Simulation summary

VAu (P2_1/m) was studied in GGA-PBEsol (remark: without LO-TO splitting), where its highest Γ-point phonon frequency equals 285 1/cm.
Within GGA-PBEsol, VMo2 (C2/m) (remark: without LO-TO splitting) is found to have a highest Γ-point phonon frequency of 284 1/cm.